Simulation summary

When the reaction O-Ta(NMe2)4* + H2S → O-Ta(NMe2)3(SH)* + HNMe2 (co-reactant's ligand exchange; following O-H* + Ta(NMe2)5 → O-Ta(NMe2)4* + HNMe2; the grafted Ta is bonded to one O of the surface) on α-cristobalite SiO2(101) slab with 4.9 single Si–OH groups per square nanometer of surface (computational cell spanning 1.63 nm^2) is calculated with r2SCAN+rVV10 (remark: not checked against measurements), the adsorption energy before reaction (negative if bound) is -0.42 eV, the reaction energy (from the separated reactants to the separated products) is -0.46 eV, the reaction energy (from the separated reactants to the separated products, at the best site found) is -0.52 eV, the reaction energy (from the separated reactants to the adsorbed products, before desorption) is -1.30 eV and the desorption energy of the gaseous product is 0.84 eV.